Within HSE12, the Sc₂InN (001) surface [Cmcm] (6.7 Å thick) is found to have a DOS within ~0.2 eV of EF of 0.300 states/eV per atom.